1. BaIrCu2 (R-3m): HISS volume per atom 21.6 Å3/atom
2. AgAlS2 (P3m1): DFT (LDA) harmonic mean of the directional hole effective masses 0.693 mₑ
3. FeCo4In5 (P4/mmm): DFT-PBEsol density of states within about 0.2 eV of the Fermi energy 0.836 states/eV per atom, largest atomic spin magnetic moment 2.230 μ_B
4. Li3Y3AgCuZn (P-6): PET-OMat-S (machine-learned potential) (remark: without LO-TO splitting) maximum zone-center phonon frequency (no LO-TO splitting) 349 cm-1
5. KLaZr2O6 (C2/m): DFT-HSE06 theoretical VBM–CBM gap 5.27 eV
6. ScTaPt4Ga2 (P-6m2), at 9 GPa: DFT-PBEsol density of states within about 0.2 eV of the Fermi energy 0.424 states/eV per atom
7. WPtGe (Pnma), on the lattice of TiPtGe: optB88-vdW density of states within about 0.4 eV of the Fermi energy 0.526 states/eV per atom
8. FeAg8 (I4/mmm): DFT-r2SCAN volume per atom 16.9 Å3/atom